First-principles data

With PBE+U, we obtain for rubidium copper vanadium fluoride (Rb₄CuVF₈) (P4/mmm, no. 123) a calculated gap between filled and empty bands at the mesh's k-points, which can be wider than the band gap (0 if under 0.1 eV) of 0.00 eV.
Calculations on Y2MnNiO6 (P21/c) with DFT (r2SCAN) yield a calculated gap between filled and empty bands at the mesh's k-points, which can be wider than the band gap (0 if under 0.1 eV) of 1.80 eV.
With DFT-PBE, we obtain for zirconium chromium antimonide (Zr₅CrSb₉) (P4/n, no. 85) a calculated gap between filled and empty bands at the mesh's k-points, which can be wider than the band gap (0 if under 0.1 eV) of 0.00 eV.
With PBE+U, we obtain for Ni2Zn2OF6 (Fd-3m) a calculated gap between filled and empty bands at the mesh's k-points, which can be wider than the band gap (0 if under 0.1 eV) of 2.57 eV.
Calculations on neodymium yttrium vanadium boride (NdYV₈B₂) (P6/mmm, no. 191) with DFT-PBE (remark: 4f levels left out) yield a calculated gap between filled and empty bands at the mesh's k-points, which can be wider than the band gap (0 if under 0.1 eV) of 0.00 eV.
Calculations on ZrNiB (Pmmn) with DFT-PBE yield a calculated gap between filled and empty bands at the mesh's k-points, which can be wider than the band gap (0 if under 0.1 eV) of 0.00 eV.
With DFT-PBE, we obtain for hafnium vanadium antimonide (HfV₂Sb₃) (Cmcm, no. 63) a calculated gap between filled and empty bands at the mesh's k-points, which can be wider than the band gap (0 if under 0.1 eV) of 0.00 eV.
Calculations on NiCuB (Fdd2) with DFT-PBE yield a calculated gap between filled and empty bands at the mesh's k-points, which can be wider than the band gap (0 if under 0.1 eV) of 0.00 eV.
Calculations on HoNdMn7Co10 (R3m) with DFT-PBE (remark: 4f levels left out) yield a calculated gap between filled and empty bands at the mesh's k-points, which can be wider than the band gap (0 if under 0.1 eV) of 0.00 eV.
With PBE+U, we obtain for LuCuNiO4 (C2/c) a calculated gap between filled and empty bands at the mesh's k-points, which can be wider than the band gap (0 if under 0.1 eV) of 0.67 eV.
With DFT (r2SCAN), we obtain for copper cobalt nickel oxide (Cu₂CoNi₉O₁₆) (P4̄m2, no. 115) a calculated gap between filled and empty bands at the mesh's k-points, which can be wider than the band gap (0 if under 0.1 eV) of 0.00 eV.
With DFT-PBE, we obtain for strontium platinum cobalt arsenide (SrPtCoAs₂) (P2₁/c, no. 14) a calculated gap between filled and empty bands at the mesh's k-points, which can be wider than the band gap (0 if under 0.1 eV) of 0.00 eV.
With DFT-PBE, we obtain for hafnium manganese iridium boride (HfMnIr₂B₂) (P6̄2m, no. 189) a calculated gap between filled and empty bands at the mesh's k-points, which can be wider than the band gap (0 if under 0.1 eV) of 0.00 eV.
Calculations on AgCrOF3 (P21) with PBE+U yield a calculated gap between filled and empty bands at the mesh's k-points, which can be wider than the band gap (0 if under 0.1 eV) of 0.00 eV.
Calculations on lithium chromium nickel oxide (Li₅Cr₂Ni₅O₁₂) (C2, no. 5) with PBE+U yield a calculated gap between filled and empty bands at the mesh's k-points, which can be wider than the band gap (0 if under 0.1 eV) of 0.00 eV.
Calculations on chromium osmium boride (Cr₃Os₅B₂) (P4/mbm, no. 127) with DFT-PBE yield a calculated gap between filled and empty bands at the mesh's k-points, which can be wider than the band gap (0 if under 0.1 eV) of 0.00 eV.
Calculations on Li₂NiIn intermetallic (P4̄3m, no. 215) with DFT-PBE yield a calculated gap between filled and empty bands at the mesh's k-points, which can be wider than the band gap (0 if under 0.1 eV) of 0.00 eV.
With DFT-PBE, we obtain for TbNi₂Al₁₀ intermetallic (Cmcm, no. 63) (remark: 4f levels left out) a calculated gap between filled and empty bands at the mesh's k-points, which can be wider than the band gap (0 if under 0.1 eV) of 0.00 eV.
Calculations on potassium nickel indium fluoride (KNiInF₆) (Imma, no. 74) with DFT (r2SCAN) yield a calculated gap between filled and empty bands at the mesh's k-points, which can be wider than the band gap (0 if under 0.1 eV) of 2.67 eV.
Calculations on Ni2Cr2O7 (C2/m) with PBE+U yield a calculated gap between filled and empty bands at the mesh's k-points, which can be wider than the band gap (0 if under 0.1 eV) of 0.00 eV.
With DFT (r2SCAN), we obtain for sodium manganese oxide (Na₂Mn₅O₁₀) (P1̄, no. 2) a calculated gap between filled and empty bands at the mesh's k-points, which can be wider than the band gap (0 if under 0.1 eV) of 0.00 eV.
Calculations on CoFeO₈Te₃ (C2, no. 5) with PBE+U yield a calculated gap between filled and empty bands at the mesh's k-points, which can be wider than the band gap (0 if under 0.1 eV) of 2.65 eV.
Calculations on Ni4Au2Ge7 (C2/m) with DFT-PBE yield a calculated gap between filled and empty bands at the mesh's k-points, which can be wider than the band gap (0 if under 0.1 eV) of 0.00 eV.
With PBE+U, we obtain for B₂FFeO₄ (P1, no. 1) a calculated gap between filled and empty bands at the mesh's k-points, which can be wider than the band gap (0 if under 0.1 eV) of 1.89 eV.